DFT results

## Li2TlCl3 in Immm, (010) surface, 7.7 Å film
vdW-DF-C09 results
E_vac − E_CBM: 2.81 eV

## Sn2GeSi3N8 in R3m, In substituting for Sn (6-fold site), 1 in 4
DFT (LDA) results
remark: doubtful
net spin magnetization integrated over the cell: 0.012 Bohr magnetons
largest atomic spin magnetic moment: 0.002 Bohr magnetons

## TaPtSi in F-43m
PET-OMat-S (machine-learned potential) results
average volume per atom: 17.9 Å³/atom

## orthorhombic SrLaIr2Ge4 (010) surface in Amm2, 6.6 Å film
optB88-vdW results
electron work function: 3.46 eV

## trigonal BaMg2P2O8 (10-11) surface in P-3, 8.0 Å film
DFT-HSE06 results
calculated bandgap energy: 5.92 eV

## monoclinic ScAu8Ag2 (100) surface in C2/m, 7.1 Å film
DFT-PBEsol results
remark: doubtful
electronic DOS in a window of about ±0.2 eV centered on the Fermi energy: 0.336 states/eV per atom

## rhombohedral Sc7NiI12 in R-3, I_i (q = 0), 40-atom cell, from the pure elements
BLYP results
remark: doubtful: it includes the strain energy of another functional's geometry
energy of formation: 1.05 eV

## hexagonal CoS (10-10) surface, 14.3 Å film
DFT (LDA) results
electronic DOS in a window of about ±0.2 eV centered on the Fermi energy: 0.896 states/eV per atom

## orthorhombic TiMo3S6Se2 in Pmm2, V_S (q = 0) (next to 2 Mo and 1 Ti), 24-atom cell
mBEEF results
electronic DOS in a window of about ±0.4 eV centered on the Fermi energy: 0.206 states/eV per atom

## tetragonal Mg4Y5Ag in P4/mmm, Hf_Y (site 3 of 3), 1 in 20
GAM results
electronic DOS in a window of about ±0.4 eV centered on the Fermi energy: 1.042 states/eV per atom

## monoclinic NbSi3C4 in Pm, F_i (q = 0), 32-atom cell
DFT-r2SCAN results
electronic DOS in a window of about ±0.4 eV centered on the Fermi energy: 0.161 states/eV per atom

## tetragonal MnFe4Ni5 (110) surface in P4/m, 11.7 Å film
PET-OMat-S (machine-learned potential) results
surface energy γ: 2.53 J/m^2